## Fe-Pt-Ni compound Fe$_{2}$Pt$_{3}$Ni$_{4}$ (C2/m)
GGA-PBEsol results
formation enthalpy: -0.13 eV per atom